DFT results

Q: What does r2SCAN+U give for orthorhombic LaTiO3 (Pnma)?
A: The theoretical Kane energy of the transition across the least direct gap is 0.00 eV, the theoretical height of the onset of absorption above the band gap is 0.27 eV, the birefringence at 589 nm is 0.882 and the refractive index at 589 nm is 2.09.

Task: estimate the r2SCAN+U result for Ti3O4 (C2/m).
Answer: theoretical Kane energy of the transition across the least direct gap 0.01 eV, theoretical height of the onset of absorption above the band gap 0.48 eV, birefringence at 589 nm 0.286 and refractive index at 589 nm 2.39

Q: What does DFT-r2SCAN give for Cs8KYZr3As8 (C2)?
A: The theoretical Kane energy of the transition across the least direct gap is 0.00 eV.

Q: What does DFT-r2SCAN give for Zr12O23 (P1) (gap: G0W0, wavelength: 230, thickness: 500)?
A: The theoretical Kane energy of the transition across the least direct gap is 0.03 eV.

Task: estimate the DFT-r2SCAN result for Be2Si5H10 (P-1).
Answer: theoretical Kane energy of the transition across the least direct gap 0.02 eV

Task: estimate the r2SCAN+rVV10 result for HgIn2Te4 (P212121).
Answer: theoretical Kane energy of the transition across the least direct gap 2.72 eV and theoretical height of the onset of absorption above the band gap 0.20 eV

Q: What does r2SCAN+rVV10 give for Al2Te3 (Imm2)?
A: The theoretical Kane energy of the transition across the least direct gap is 0.01 eV.

Task: estimate the r2SCAN+rVV10 result for HgInGaTe4 (P212121).
Answer: theoretical Kane energy of the transition across the least direct gap 4.45 eV and theoretical height of the onset of absorption above the band gap 0.21 eV

Q: What does DFT-r2SCAN give for CsHgScSe3 (Cmcm) (gap: HSE06, wavelength: 589, thickness: 500)?
A: The theoretical Kane energy of the transition across the least direct gap is 0.11 eV.

Q: What does DFT-r2SCAN give for Ag2TaNbO6 (R3)?
A: The theoretical Kane energy of the transition across the least direct gap is 0.27 eV.

Q: What does DFT-r2SCAN give for Ba11Zr5Sb6O33 (R3m)?
A: The theoretical Kane energy of the transition across the least direct gap is 0.05 eV.

Q: What does DFT-r2SCAN give for Mg5Zn2Se7 (P3m1)?
A: The theoretical Kane energy of the transition across the least direct gap is 0.23 eV.

Task: estimate the DFT-r2SCAN result for HgCd4Te5 (R3m).
Answer: theoretical Kane energy of the transition across the least direct gap 7.52 eV

Q: What does DFT-r2SCAN give for HfO2 (Pnma) (gap: HSE06, wavelength: 589, thickness: 500)?
A: The theoretical Kane energy of the transition across the least direct gap is 0.00 eV.

Task: estimate the DFT-r2SCAN result for ZrNbO3N (P21/c) (gap: G0W0, wavelength: 589, thickness: 500).
Answer: theoretical Kane energy of the transition across the least direct gap 0.54 eV

Task: estimate the DFT-r2SCAN result for ZnGe4Se5 (R3m).
Answer: theoretical Kane energy of the transition across the least direct gap 0.33 eV